Calculated properties

Within G0W0@ωB97X-D3(BJ)//ωB97X-D3(BJ), gaseous FeS (name: iron monosulfide) (remark: not checked against measurements) is found to have a binding energy of occupied level 7, counted from the highest, with levels of like energy grouped of 11.9 eV, a binding energy of occupied level 8, counted from the highest, with levels of like energy grouped of 12.4 eV, a binding energy of occupied level 9, counted from the highest, with levels of like energy grouped of 19.0 eV and a binding energy of occupied level 10, counted from the highest, with levels of like energy grouped of 19.4 eV.